{"compound": "tetragonal Cu6PtZn", "space_group": "P4/mmm", "system": "Zn(Cu)^{0} defect (site 1 of 2), 32-atom cell", "method": "r2SCAN", "mean outward shift of the defect site's first shell of neighbours [Å]": 0.017, "largest shift of a host atom [Å]": 0.043}
{"compound": "monoclinic ordered Cs1.5Rb0.5Te0.5S0.5Se2", "space_group": "Cm", "method": "PBE0", "computed band gap [eV]": 2.51}
{"compound": "Cd5HgS2Te4", "space_group": "P3m1", "system": "As substituting for Te (site 4 of 4), 1 in 12", "method": "r2SCAN", "substitution energy [eV]": 1.17}
{"compound": "trigonal CoNiPd", "space_group": "P3m1", "method": "EAM (force field)", "shear modulus (Hill average) [GPa]": 53.15, "Young's modulus (Hill average) [GPa]": 143.2, "elastic constant C11 [GPa]": 241.1, "elastic constant C12 [GPa]": 138.5, "elastic constant C13 [GPa]": 99.86, "elastic constant C33 [GPa]": 245.0}
{"compound": "RhSn2", "space_group": "I4/mcm", "system": "Zr substituting for Rh, 1 in 8", "method": "PBEsol", "density of states within about 0.4 eV of the Fermi level [states/eV per atom]": 0.429}
{"compound": "trigonal Ba5NbO15Ta3", "space_group": "P3m1", "method": "r2SCAN", "mean electron mass [electron masses]": 0.91}
{"compound": "trigonal AlCr2(10-10)", "space_group": "P-3m1", "system": "7.0 Å film", "method": "HISS", "computed band gap [eV]": 0.00}
{"compound": "hexagonal NSc2Sn", "space_group": "P63/mmc", "system": "N(i)^{0} defect, 32-atom cell, from the pure elements", "method": "HSE06", "remark": "doubtful: it includes the strain energy of another functional's geometry", "defect formation energy [eV]": 0.20}
{"compound": "Heusler AlCu2Ti", "system": "Cr(Ti) defect, 1 in 8", "method": "PBEsol", "density of states within about 0.4 eV of the Fermi level [states/eV per atom]": 0.468, "spin polarisation near the Fermi level [%]": 15.95, "net spin moment of the cell [μB]": 3.266, "largest spin moment on one atom [μB]": 2.998}
{"compound": "Hf3VC2As2", "space_group": "P3m1", "system": "neutral H interstitial, 32-atom cell, from the pure elements", "method": "r2SCAN", "defect formation energy [eV]": 0.53}
{"compound": "orthorhombic Br3ClCs2Hg", "space_group": "Immm", "system": "Hg(i)^{0} defect, 35-atom cell, from the pure elements", "method": "r²SCAN+SOC", "remark": "doubtful: it includes the strain energy of another functional's geometry", "defect formation energy [eV]": 0.63}
{"compound": "Ti4VIr3", "space_group": "I4/mmm", "system": "(100) surface, 6.5 Å film", "method": "r2SCAN", "mean distance to the nearest neighbour [Å]": 2.601, "distance between the film's outermost nuclei [Å]": 4.637, "shortest distance between two atoms [Å]": 2.519}
{"compound": "monoclinic ordered Hf0.5Ti0.5Se1.75Te0.25", "space_group": "Pm", "method": "r²SCAN+D3(BJ)", "energy of formation [eV per atom]": -1.34}
{"compound": "tetragonal IrPd2Zn5", "space_group": "I4/mmm", "method": "PBEsol", "elastic constant C33 [GPa]": 210.5, "elastic constant C44 [GPa]": 86.45, "Poisson's ratio (Hill average)": 0.333, "longitudinal speed of sound in a polycrystal [km/s]": 4.743, "transverse speed of sound in a polycrystal [km/s]": 2.372, "elastic Debye temperature [K]": 331.8}
{"compound": "orthorhombic Al5AuLaPt", "space_group": "Imm2", "system": "Sr(La) defect, 1 in 4", "method": "r2SCAN", "density of states within about 0.4 eV of the Fermi level [states/eV per atom]": 0.276}
{"compound": "YSc2N3", "space_group": "Pmmn", "system": "Hf substituting for Sc (site 1 of 2), 1 in 8", "method": "r2SCAN", "remark": "doubtful", "substitution energy [eV]": -0.35}